First-principles data

According to r²SCAN, a defect pair of an O interstitial and a substitutional B impurity at the Ge site in zinc-blende GeSi (an ordered alloy, charge -1, Cs symmetry, atom: the defect's O, with 1 B and 1 Si as neighbours) has an angle at the oxygen atom between its bonds to B and Si of 166 °.